crystal; symmetry; system; theory; result
Hf3Fe2In3; P31m; -; PBEsol; N(E) within ~0.4 eV of E_F 0.785 states/eV per atom
Pt3Cu4; I4/mmm; (1 0 1)-oriented surface, 8.2 Å slab; r2SCAN; surface energy 2.0 J/m2